DFT results

Q: What does SG4 give for a (11-20)-oriented film of CY3 (around 7 Å in thickness)?
A: The mean density of states in a window of roughly ±0.2 eV centred on EF is 0.981 states/eV per atom.

Q: What does HISS+SOC give for WB2 (space group R-3m)?
A: The mean density of states in a window of roughly ±0.2 eV centred on EF is 0.066 states/eV per atom.

Q: What does r2SCAN+D3(BJ)-ATM give for a (11-20)-oriented surface of Ba2MgSn6 (space group P-3m1, trigonal) (6.9-Å-thick slab)?
A: The mean density of states in a window of roughly ±0.2 eV centred on EF is 0.519 states/eV per atom.

Q: What does r2SCAN meta-GGA give for the (001) surface of V2Rh3 (space group Immm) (13.7 Å film)?
A: The mean density of states in a window of roughly ±0.2 eV centred on EF is 1.026 states/eV per atom.

Q: What does HSEsol give for a (0001)-oriented surface of Co4Ni3 (space group P63/m, hexagonal) (5.9-Å-thick slab)?
A: The mean density of states in a window of roughly ±0.2 eV centred on EF is 0.204 states/eV per atom, the spin polarization near EF is 40.36 % and the maximum site-projected spin moment is 2.151 μB.

Task: estimate the MGGAC result for a (110)-oriented surface of CsCl-type uranium antimonide (10.4-Å-thick slab).
Answer: mean density of states in a window of roughly ±0.2 eV centred on EF 0.637 states/eV per atom, spin polarization near EF 63.37 % and maximum site-projected spin moment 2.938 μB

Q: What does LDA (VWN) give for a (010)-oriented surface of Mo2TaW (space group Immm, orthorhombic) (9.0-Å-thick slab)?
A: The mean density of states in a window of roughly ±0.2 eV centred on EF is 0.729 states/eV per atom.

Q: What does HSE06 hybrid DFT give for Mn2RuSn (space group F-43m, cubic)?
A: The mean density of states in a window of roughly ±0.2 eV centred on EF is 0.199 states/eV per atom, the spin polarization near EF is 83.41 % and the maximum site-projected spin moment is 4.032 μB.

Q: What does HSE03 give for the (110) surface of AgCu3 (space group P4/mmm) (7.6 Å film) (remark: doubtful)?
A: The mean density of states in a window of roughly ±0.2 eV centred on EF is 0.285 states/eV per atom.

Q: What does mBEEF give for CuRh8 (space group I4/mmm, tetragonal)?
A: The mean density of states in a window of roughly ±0.2 eV centred on EF is 1.572 states/eV per atom.

Task: estimate the r2SCAN meta-GGA result for Co3NiCu3 (space group R3m).
Answer: mean density of states in a window of roughly ±0.2 eV centred on EF 0.710 states/eV per atom, spin polarization near EF -61.42 % and maximum site-projected spin moment 1.946 μB

Task: estimate the r2SCAN meta-GGA result for N2ScZr (space group R-3m, rhombohedral).
Answer: mean density of states in a window of roughly ±0.2 eV centred on EF 0.241 states/eV per atom and Fermi velocity averaged over the Fermi surface 8.182 10⁵ m/s